Computed values

Formula & Symmetry & System & Method & Remark & Result \\
\hline
Ni(CO)$_{4}$* dissociation to Ni(CO)$_{3}$* and CO* on the Si-terminated NiSi$_{2}$(111) surface at a precoverage of 5.2 H nm⁻² & - & supercell area of 1.15 nm² & harmonic transition-state theory on optB88-vdW//rev-vdW-DF2 & the same calculation in rev-vdW-DF2 missed its lab check on clean surfaces' barriers; any barrier to entering the layer is left out; may be too fast, as any rise to the separated fragments isn't counted & common logarithm of the reaction probability per surface collision from the gas phase at 300 °C, layer blocking not included -4.3 \\
a single Bi adatom on Fe(100) & - & - & transition-state theory on r2SCAN+rVV10 with RPBE's prefactor & this method missed its lab check on barriers; the prefactor is assumed, and may be tenfold off & per-path rate constant for adatom exchange with a surface atom at 25 °C 4.8e-13 s⁻¹; per-path rate constant for adatom exchange with a surface atom at 100 °C 4.4e-08 s⁻¹; per-path rate constant for adatom exchange with a surface atom at 250 °C 0.020 s⁻¹; per-path rate constant for adatom exchange with a surface atom at 400 °C 28 s⁻¹ \\
bare MgO(100) surface & - & band of the antisymmetric deformation of CH3 bonded to N (mixed with the antisymmetric deformation of CH3 bonded to Si; 4 modes per cell) at the reacting site after the step SiMe3(NMe2) → SiMe3* + NMe2*, 1.4 nm² surface cell & rev-vdW-DF2 & such values missed their lab check in r2SCAN+rVV10; the product may have lower forms & intensity-weighted mean harmonic frequency 1446 cm-1 \\
β-Si3N4(0001) with 6.0 NH2 and 6.0 NH per nm² & - & band of the wag of NH2 bonded to Hf (mixed with the torsion of NH2 bonded to Hf; the lower in wavenumber of 2 such; one mode per cell) at the reacting site after the step N-Hf(NH2)(NMe2)2* + NH3 → N-Hf(NH2)2(NMe2)* + HNMe2 (earlier: Hf(NMe2)4 binds at N-H and loses NMe2 as HNMe2, then NH3 replaces the grafted group's NMe2 with NH2, releasing HNMe2), 1.5 nm² cell & rev-vdW-DF2 & not checked against measurements; the product may have lower forms; less sure, as it couples to atoms that were held & infrared band strength per cell for out-of-plane polarisation 2.6 km/mol \\
InAlP2 & P-4m2 & interstitial Ag & HSE06 hybrid DFT & - & r$_{min}$(Ag–P), charge state q = +1 2.58 Å; r$_{min}$(Ag–P), charge state q = -1 2.34 Å \\
HfO2 on GaN(0001) & - & N atom (bonded to 4 Ga at 1.91 to 2.00 Å; 2.0 Å from the defect's centre; 1.5 Å into the GaN from the interface at the Ga face (0001) of GaN) at a Ga dangling bond (backed by three N) (charge 0; spin moment 1 μB; 0.7 Å into the GaN from the interface at the Ga face (0001) of GaN) in a stack & PBEsol ΔSCF on HSE06 geometries & atoms' shifts narrowly missed their lab check; one small model of the interface & initial-state component of the N 1s binding-energy shift, referenced to the average peak position inside the pristine GaN 0.07 eV; core-hole screening term in the nitrogen 1s photoemission shift from the mean line inside the GaN before the defect is introduced -0.10 eV \\
monoclinic ZrO2 & P21/c & Ga on Zr's site next to La on Zr's site, charge -1, spin 1/2, about C1 symmetry, nucleus: Zr with 7 O at 2.03 to 2.37 Å, 2.14 Å from the atom with the most spin & r2SCAN on HSE06 geometries & this charge is never the stable one & C$_{Q}$(⁹¹Zr) -39.8 MHz; spin density integrated over the atom's Voronoi cell -0.017 electrons \\
amorphous In-Ga-Zn oxide (In:Ga:Zn = 1:1:4) & - & O atom (bonded to 2 In and 1 Zn; to 2 In and 2 Zn without the defect; 3.18 Å from the defect) at an O vacancy (charge +2; the missing O was bonded to 1 In, 1 Ga and 2 Zn; nearest metals Zn at 2.6 Å, In at 2.6 Å, Ga at 2.7 Å, Zn at 2.8 Å and Ga at 3.2 Å) & HSE06 on r2SCAN geometries & such values missed their lab check; a learned potential made the glass; the sign means little, as η is near 1 & electric quadrupole coupling constant C_Q of the O-17 nucleus 4.42 MHz \\
ZrSiO4 & I41/amd & B on O's site & HSE06 hybrid DFT & - & r$_{min}$(B–O), charge state q = +1 1.57 Å; off-center displacement of B (charge state +1) 1.30 Å; r$_{min}$(B–Si), charge state q = -1 1.84 Å; off-center displacement of B (charge state -1) 0.16 Å; r$_{min}$(B–Si), charge state q = -2 1.81 Å; off-center displacement of B (charge state -2) 0.11 Å \\
hydroxylated monoclinic HfO2(-111), with 2.3 terminal OH and 2.3 bridging OH per nm² & - & band of the bend of OH bonded to two Hf (mixed with the Hf-O stretch of OH bonded to two Hf; the 4th highest in wavenumber of 4 such; one mode per cell) at the reacting site after the step O-H* + O-Hf(OH)3* → (O)2Hf(OH)2* + H2O (earlier: HfCl4 binds at O-H and loses Cl as HCl, then H2O replaces the grafted group's Cl with OH, releasing HCl (three times)), 1.3 nm² cell & rev-vdW-DF2 & not checked against measurements; the product may have lower forms; less sure, as it couples to atoms that were held & infrared band strength per cell for out-of-plane polarisation 12 km/mol \\
reaction Mo(NH3)Cp2* → MoCp2* + NH3* on Mo/N-terminated β-Mo2N(001) & - & - & harmonic transition-state theory on optB88-vdW//rev-vdW-DF2 & the same calculation in rev-vdW-DF2 missed its lab check on barriers; an adsorbate's ring lies on the surface, and has nearly left its metal; the barrier may be far too high, as the path may not begin at the reactant's lowest pose & log10(k$_{f}$/s⁻¹) at 200 °C 6.7; log10(k$_{f}$/s⁻¹) at 300 °C 7.8; log10(k$_{f}$/s⁻¹) at 400 °C 8.5 \\
α-cristobalite SiO$_{2}$(101) surface with 4.9 single silanol groups per nm² & - & band of the skeletal bend at N bonded to two C and Sn (mixed with the Sn-N stretch of N bonded to two C and Sn; skeletal bend at Sn bonded to three N and O; one mode per cell) at the reacting site after the step O-SiMe3* + Sn(NMe2)4 → O-Sn(NMe2)3* + SiMe3(NMe2) (earlier: SiMe3(NMe2) binds at O-H and loses NMe2 as HNMe2), 1.6 nm² surface cell & GGA-PBEsol & not checked against measurements; the product may have lower forms; rough, from few k-points & infrared band strength per cell, summed over the two in-plane axes 2.0 km/mol \\
bare Pt(111) & - & surface Pt atom (bonded to 9 Pt, and to 2 C of the adsorbate; 0.2 Å above the adsorbate-free surface's top heavy atom) beside intact adsorbed hexafluoroacetylacetone (enol), coverage 0.94 per nm² & r2SCAN+rVV10 & - & length of the shortest platinum–platinum bond 2.72 Å; maximum bond distance r$_{max}$(Pt–Pt) 3.03 Å; shortest Pt–C bond length to the adsorbate 2.16 Å; longest Pt–C(ads) bond length 2.24 Å \\
initially bare Al(110), then modified (added O: 6.7 per nm²) & - & recoil ejection of O from the surface, kick along the outward normal to the O atom, which has 2 O-Al bonds to the surface and is outermost, 0.90 nm² cell at 0 K, one trajectory after a recoil of 10.56 eV & r2SCAN molecular dynamics & - & normal component of the O kinetic energy after 4.95 fs 8.25 eV; normal component of the O kinetic energy after 10.99 fs 4.72 eV; normal component of the O kinetic energy after 19.34 fs 2.28 eV; normal component of the O kinetic energy after 28.22 fs 1.78 eV; normal component of the O kinetic energy after 40.5 fs 1.34 eV; normal component of the O kinetic energy after 54.28 fs 1.14 eV \\
gallium antimonide (GaSb) & - & point defect Sb$_\text{Ga}$, minimum-energy configuration at every charge state & DD-r2SCAN & not checked against measurements & (+/0) donor level above the valence band 0.58 eV; pressure coefficient of the (+1/0) charge transition level with respect to the valence band edge 17 meV/GPa; pressure coefficient of E$_{C}$ − ε(+1/0) 128 meV/GPa \\
B1-phase ZnO with Al occupying 4.17% of the cation sites and 2.08% of the cation sites vacant for charge compensation & - & 0 GPa, Zn$_{45}$Al$_{2}$O$_{48}$ quasirandom supercell, single configuration & r2SCAN meta-GGA & the same calculation in HSE06 missed its lab check & calculated E$_{gap}$ (counting any defect levels) 1.63 eV \\